Formula; System; Functional; Remark; Quadrupole coupling C_Q of ¹⁷O [MHz]
InGaZnO₄ (amorphous, quench rate = 3 K/ps); "O atom (bonded to 1 Ga and 2 Zn; 2.72 Å from the defect) at an O vacancy (charge +2; the missing O was bonded to 2 Ga and 1 Zn; nearest metals Ga at 1.9 Å, Ga at 2.0 Å, Zn at 2.7 Å, Zn at 2.8 Å and Zn at 3.2 Å)"; HSE06 on r2SCAN geometries; "such values missed their lab check; a learned potential made the glass"; 5.47